With HSE06 on r²SCAN geometries, we obtain for an O atom (bonded to 2 In and 1 Ga; 3.41 Å from the defect) at interstitial H (charge -1; as a hydroxyl; nearest metals Ga at 2.4 Å, Zn at 2.4 Å, Ga at 2.6 Å, In at 2.8 Å and Zn at 2.9 Å) in amorphous In-Ga-Zn-O (In:Ga:Zn = 2:2:1) (remark: such values missed their lab check; a learned potential made the glass; it may ionize in a larger cell; metals trap two of the electrons, and in HSE06 such forms are almost never as stable as charge +1) a NQCC C_Q for ¹⁷O of 5.55 MHz.